Simulation summary

Within PBEsol ΔSCF on r²SCAN+rVV10 geometries, a surface Ru atom (bonded to 9 Ru, and to N of the adsorbate; 0.1 Å above the adsorbate-free surface's top heavy atom; one of 3 alike) beside the adsorbed product of the step NMe2* → NMe* + CH3* (earlier: NMe2 is adsorbed alone) on clean Ru(0001) surface (θ = 0.99 nm⁻²) (remark: its lab check passed, but had no case like this; the product may have lower forms) is found to have a Ru 3d5/2 binding energy (referenced to the Fermi level, calibrated to one measured line) of 279.89 eV and a ΔEB(Ru 3d5/2) relative to the substrate line of -0.10 eV.

A surface Ru atom (bonded to 6 Al and 4 Ru, and to Cl of the adsorbate; level with the adsorbate-free surface's top heavy atom; one of 3 alike) beside reacted WOCl4 (split into Cl3OW (on Al and Ru) and Cl (on Al and Ru)) on pristine RuAl (110) facet (θ = 1.00 nm⁻²) was studied in RPBE ΔSCF on r²SCAN+rVV10 geometries (remark: its lab check passed, but had no case like this; its calibration, in a metal, may not carry over; other products may be lower), where its Ru 3d5/2 binding energy (referenced to the Fermi level, calibrated to one measured line) equals 278.65 eV.